Simulation summary

formula; space group; case; functional; electronic DOS in a window of about ±0.4 eV centered on the Fermi energy [states/eV per atom]
YTiNbIr2; I-4m2; iridium-site gold (Au_Ir), substituted fraction x = 1/10; PBEsol; 0.698